{"formula": "KGaSe2", "sg": "C2/c", "xc": "SCAN+rVV10", "hole mass (harmonic mean over directions) [m_e]": 0.773}